Compound, Symmetry, Case, Method, Result
NbWCrN3, Cm, "neutral Cr-on-Nb antisite, 24-atom cell", r2SCAN, electronic DOS in a window of about ±0.4 eV centered on the Fermi energy 0.255 states/eV per atom; spin polarization around the Fermi energy 23.88 %; total spin moment per cell 1.077 μB; maximum local spin moment 3.106 μB
rhodium diarsenide, No. 14, "(001) surface, 8.4 Å slab", PBEsol, average nearest-neighbor distance 2.378 Å; slab thickness between the outermost nuclei 6.469 Å; closest atom–atom distance 2.351 Å
TaNiGe, No. 62, "(001) surface, 3.6 Å slab", r2SCAN+rVV10, specific surface energy 2.51 J/m2
K2HfZrO6, No. 8, -, MACE-MPA-0+D3(BJ) (machine-learned potential), formation enthalpy -2.73 eV atom⁻¹